Crystal & Symmetry & System & Functional & Result \\
\hline
SrCu2SiS4 & I-42m & +2.4% biaxial strain in the (001) plane & SevenNet-0 (machine-learned potential) & atomic volume 19.9 Å³/atom \\
B2 rhodium aluminide & Pm-3m & (111)-plane biaxial strain: +2%, cell clamped out of plane & DFT-LDA & electronic DOS in a window of about ±0.2 eV centered on the Fermi energy 0.322 states/eV per atom; mean Fermi speed 5.113 10⁵ m/s; strain energy per atom 15.96 meV/atom; average in-plane normal stress (+ tensile, − compressive) 9.502 GPa \\
Na2ZnGeTe4 & I-4 & - & r2SCAN meta-GGA & lowest optical-branch frequency at the BZ center (negative for an imaginary mode) 33.29 1/cm \\
Al4P2AsSb & Pmm2 & - & DFT (PBEsol) & speed of sound (longitudinal, polycrystalline) 6.147 km s⁻¹; transverse sound velocity v_t of the polycrystalline aggregate 3.431 km s⁻¹; elastic Debye temperature θ_D 399.6 K \\